DFT results

HfAgZn, (100) film, about 8 Å thick (on the ordered crystal's own axes), with Au for the outermost Ag by DFT (PBEsol) → average nearest-neighbor distance 2.702 angstrom, thickness excluding van der Waals radii 6.598 angstrom, minimum distance d_min from a substitution site to any atom in the rest of the slab 2.544 angstrom
cesium sodium iron chloride double perovskite (110), 14.5 Å film by hybrid DFT (HSE06) → average nearest-neighbor distance 2.664 angstrom, extent of the slab's atomic coordinates along the surface normal 14.32 angstrom, shortest interatomic distance 2.271 angstrom
Ni3Fe (P4/nmm), (100) surface, 4.9 Å film by DFT (r2SCAN) → average nearest-neighbor distance 2.388 angstrom, extent of the slab's atomic coordinates along the surface normal 3.673 angstrom, shortest interatomic distance 2.378 angstrom
RuIn3 (100) (Pnma), 3.6 Å film by DFT (r2SCAN) → average nearest-neighbor distance 2.624 angstrom, extent of the slab's atomic coordinates along the surface normal 3.037 angstrom, shortest interatomic distance 2.616 angstrom